DFT results

Within HSE06, V_N near the SiO2/Si3N4 interface (4.6 Å into the amorphous Si3N4 from interface 1, at a site bonded to 3 Si) (remark: one site in one model; not converged with the cell's size; this method missed its lab check; includes rebonding) is found to have a vertical level above valence band of amorphous Si3N4 (charge 0 to +1) of 1.08 eV, a relaxation energy after the vertical transition (charge 0 to +1) of 1.77 eV and a mass-weighted displacement ΔQ between the charge states (+1/0) of 13.5 amu^½ Å. an adsorbed Mg monomer on clean θ-TaN(0001) (Ta-terminated) was studied in transition-state theory on r2SCAN+rVV10 with rev-vdW-DF2's prefactor (remark: this method missed its lab check on barriers; the slab's magnetism may be an artefact; only a scale, as the barrier is under 3 kT), where its rate per path of hopping in the easiest direction (400 °C) equals 2.3e+11 s⁻¹. Within ωB97M-V//ωB97X-D3(BJ), gaseous CuO2⁻ (triplet, anion of: copper dioxide) (remark: the singlet is spin-contaminated, so the true gap is probably about twice this) is found to have an electronic energy of the singlet relative to the triplet of 0.11 eV. Within rev-vdW-DF2//r2SCAN+rVV10, the etch step *TaOF2 + *F → TaOF3(g) (the Ta is an adatom, and takes F from the terrace) on Ta(110) with 3.3 F/nm² on the terrace (1.23 nm² cell) (remark: not checked against measurements) is found to have a desorption energy of the gaseous product (from its lowest adsorbed form found) of 3.14 eV. Within r2SCAN+rVV10, the reaction Mo(CO)6 → Mo(CO)5* + CO on a-SiO2 with 4.1 F/nm² (1.45 nm² cell) (remark: one patch of a glass that a learned potential made; the slab has a lower form) is found to have a length of the new Mo-F bond in the product of 2.51 Å. Within transition-state theory on ωB97M-V//r2SCAN+rVV10, the reaction Si3H8(g) + H* → SiH3* + Si2H6(g) (exchange with a surface group; the molecule's Si atom gives one of its own H atoms to the leaving group, and takes the surface's) at a surface Si atom on Si(001)-(2×1):H at an in-plane strain of −3.0% (2.22 nm² cell) (remark: not checked against measurements; a higher saddle may lie on the way; a lower path may exist) is found to have a log10 of the rate of crossing the barrier in s⁻¹ (from the gas at 1 Torr, per free site, 400 °C) of -9.8, a log10 of the rate of crossing the barrier in s⁻¹ (from the gas at 1 Torr, per free site, 600 °C) of -7.1, a log10 of the rate of crossing the barrier in s⁻¹ (from the gas at 1 Torr, per free site, 800 °C) of -5.4, a log10 of the rate of crossing the barrier in s⁻¹ (from the gas at 1 Torr, per free site, 1000 °C) of -4.2, a log10 of the rate constant of crossing the barrier in s⁻¹ (from the adsorbed state, 400 °C) of -1.7 and a log10 of the rate constant of crossing the barrier in s⁻¹ (from the adsorbed state, 600 °C) of 1.7. Within r2SCAN+rVV10, the reaction F* + H* → HF(g) (recombinative desorption) at the two atoms of one dimer (Si-F and Ge-H) on (2×1)-reconstructed Si(001) slab with the remaining surface sites capped by H atoms (2.36 nm² cell) (remark: its k-points omit Γ, so the gap may be too wide) is found to have a lowest unoccupied level of the slab (after the step, with any gaseous product gone, relative to vacuum) of -4.06 eV. Within r2SCAN+rVV10, a free-standing (100) slab of monoclinic (P21/c) HfO2 with 6 cation layers (with 2 NH3 taken up on each face per 27 Å² cell) (remark: not checked against measurements; sensitive to the arrangement of H; the k-mesh can miss a band edge) is found to have an ionisation energy (mean of both faces) of 4.50 eV. Within DD-r2SCAN, Si on C's site in 4H-SiC in P63mc (in its lowest form at each charge) (remark: not checked against measurements) is found to have a transition level above valence band (+1/0) of 0.52 eV, a pressure coefficient of the transition level's height above the valence band (+1/0) of 6 meV/GPa and a pressure coefficient of the transition level's depth below the conduction band (+1/0) of -3 meV/GPa. Within HSE06 on r2SCAN geometries, 4H-SiC (P63mc) with As on 6.25% of the Si sites (3.0×10²¹ cm⁻³) (periodic array of neutral dopants, site beside 4 C (quasi-cubic), at the undoped r2SCAN lattice, site symmetry 3m, no spin-orbit coupling) (remark: not checked against measurements; another form is close in energy, and other methods may prefer it) is found to have a number of free electrons per dopant of 1. Within HSE06 on r2SCAN+rVV10 geometries, rocksalt-structured GaN with 12.5% of its cation sites taken by Mg and 12.5% by Zr (stress-free, one quasi-random Ga36Mg6Zr6N48 cell) (remark: not checked against measurements) is found to have a highest filled level relative to the wurtzite phase's (aligned at the anions) of -0.05 eV and a lowest empty level relative to the wurtzite phase's (aligned at the anions) of -0.16 eV. Within r²SCAN, the •Si≡Si3 defect near the Al2O3/Si(001) interface (0.9 Å into the Si from interface 1, the upper (001) face of Si against Al2O3, total charge 0, reaction: Si• + NH3 → Si-NH2 + H) (remark: one path at one site in one model; the bonds that change differ from those named; the released atom ends up bonded, not free; only H's modes are counted; not checked against measurements) is found to have a zero-point correction to the forward barrier (with hydrogen) of -0.239 eV, a zero-point correction to the forward barrier (with deuterium) of -0.169 eV, a zero-point correction to the reverse barrier (with hydrogen) of -0.126 eV, a zero-point correction to the reverse barrier (with deuterium) of -0.089 eV, a zero-point correction to the reaction energy (with hydrogen) of -0.113 eV and a zero-point correction to the reaction energy (with deuterium) of -0.080 eV. A hydroxyl's O at an O vacancy holding two H (charge +2) in amorphous InGaZnO4 of low density (4.75 g/cm³) was studied in LAK ΔSCF on r2SCAN geometries (remark: a learned potential made the glass; without the cell's charged background, about 0.2 eV higher per unit of positive charge; some sites include a lasting rearrangement of the glass), where its core-level O 1s binding-energy shift (relative to its element's mean in the defect-free film, mean over 8 sites) equals 2.20 eV, its core-level O 1s binding-energy shift (relative to its element's mean in the defect-free film, lowest of 8 sites) equals 1.80 eV and its core-level O 1s binding-energy shift (relative to its element's mean in the defect-free film, highest of 8 sites) equals 2.62 eV. the B + K system (two neutral atoms in free space) (lowest electronic state found, relative to the separate atoms) was studied in scalar-relativistic CCSD(T) (remark: not checked against measurements), where its interaction energy (0.3 Å apart) equals 995.7 eV, its interaction energy (0.35 Å apart) equals 691.8 eV, its interaction energy (0.4 Å apart) equals 497.9 eV, its interaction energy (0.45 Å apart) equals 371.4 eV, its interaction energy (0.5 Å apart) equals 286.6 eV and its interaction energy (0.6 Å apart) equals 181.8 eV. Within RPBE on rescaled r2SCAN geometries, cleavage along a (0001) plane decorated with C interstitials in Ru in P6_3/mmc, hexagonal (3.95 C per nm² or 1 per 4 primitive cells of the plane, neutral cell, cut between atomic planes 2.13 Å apart) (remark: not checked against measurements) is found to have a change in the relaxed work of separation per C atom (its segregation energy from the crystal to the new surface, negative if it embrittles) of -1.55 eV, a relative change in the relaxed work of separation (from the pure crystal's) of -19.6 % and a relaxed work of separation (both faces together) of 3.91 J/m². the gas-phase dissociative ionization e⁻ + GaCl(NMe2) → GaCl⁺ + NMe2 + 2 e⁻ was studied in B2GP-PLYP-D3(BJ)//ωB97X-D3(BJ) (remark: not checked against measurements), where its thermochemical threshold energy at 0 K equals 10.76 eV. A surface Al atom (bonded to 5 O, and to O of the adsorbate; 1.9 Å below the adsorbate-free surface's top heavy atom) beside intact adsorbed acetylacetone (enol) on a-Al2O3 functionalized with OH at 7.2 groups/nm² (coverage 0.90 per nm²) was studied in r2SCAN on r2SCAN+rVV10 geometries (remark: one small patch, and a learned potential made the glass; the surface is metastable, as it has a lower form), where its Bader charge of Al (ground state) equals 2.52 e and its Bader charge of Al (with the core hole, counting its charge) equals 2.97 e. Within ωB97M-V//ωB97X-D3(BJ), the gas-phase dissociation Ta(GeH3)Cl4⁺ (rearranged) → TaCl4⁺ + GeH3 (remark: not checked against measurements) is found to have a dissociation energy at 0 K of 0.97 eV. heavily As-doped Si3Ge (P-4m2) with 1.56% substitution on the Ge sublattice (1.9×10²⁰ cm⁻³) (ordered alloy, periodic array of neutral dopants, at the undoped r2SCAN lattice, no spin-orbit coupling) was studied in r²SCAN (remark: the same calculation in HSE06 missed its lab check; the sampled k-points may miss some valleys), where its Fermi level above the valence band edge equals 0.752 eV, its optical effective mass of the electrons equals 0.455 m_e and its unscreened plasma energy equals 0.755 eV. the F + Lu system (two neutral atoms in free space) (lowest electronic state found, relative to the separate atoms) was studied in scalar-relativistic CCSD(T) (remark: not checked against measurements), where its interaction energy (0.2 Å apart) equals 10040.4 eV, its interaction energy (0.25 Å apart) equals 6131.3 eV, its interaction energy (0.3 Å apart) equals 3971.5 eV, its interaction energy (0.35 Å apart) equals 2641.4 eV, its interaction energy (0.4 Å apart) equals 1808.7 eV and its interaction energy (0.45 Å apart) equals 1277.6 eV. Within ωB97X-D3(BJ), gaseous PbBr⁻ (triplet, anion of: lead monobromide) is found to have a Pb-Br distance of 2.745 Å. A Sn atom (bonded to 2 O and 2 N) of gaseous bis(1-dimethylamino-2-methyl-2-propoxo)tin (Sn(dmamp)2) (isolated molecule) was studied in HSE06 ΔSCF on r2SCAN+rVV10 geometries, where its core-level Sn 3d5/2 binding-energy shift (relative to Sn bonded to 4 C in gaseous SnMe4) equals -0.48 eV. Within PBEsol, Al randomly substituted for Ir in Ir in Fm-3m, cubic (12.0 per 100 lattice sites) is found to have a density of 20.4 g/cm³ and a volume change from the perfect crystal with as many sites (uncertain by 0.5 points or more) of -0.4 %. Within DLPNO-CCSD(T)/CBS//B3LYP-D4 plus ωB97M-V/SMD solvation, HF(aq) + Sc(OH)2(OSc(OH)2(H2O))(H2O)(aq) → ScF(OH)2(H2O)(aq) + Sc(OH)3(H2O)(aq) (undissociated molecules at 1 mol/L in pure water, no explicit solvent) (remark: checked against only a few measurements; the continuum hydrates HF too weakly) is found to have a Gibbs energy of reaction at 25 °C of -26.7 kJ/mol.